With DFT (r2SCAN), we obtain for the (001) face of elemental sodium (Na) in P4<sub>2</sub>/mnm a work function of 2.7 eV. When Na (phase not stated) is measured, the work function is 2.75 eV (polycrystal or average over low-index faces).
With DFT (r2SCAN), we obtain for the (001) surface of Hf2RuPb2 in I4/mmm a work function of 4.6 eV.
With DFT (r2SCAN), we obtain for the (101) surface of Ta4MnSi3 in I4/mcm a work function of 4.3 eV.
With DFT (r2SCAN), we obtain for ScPtP (30-32) in P-62m a work function of 4.2 eV.
With DFT (r2SCAN), we obtain for rock-salt scandium monoantimonide (100) a work function of 4.3 eV.
Calculations on ordered Zr<sub>0.5</sub>Ti<sub>0.5</sub>N (10-11) in P6<sub>3</sub>/mmc with DFT (r2SCAN) yield a work function of 3.0 eV.
With DFT (r2SCAN), we obtain for Ti<sub>2</sub>RuIr (311) in P4/mmm a work function of 3.8 eV.
Calculations on EuAl<sub>3</sub> (10-12) in P6<sub>3</sub>/mmc with DFT (r2SCAN) yield a work function of 3.2 eV.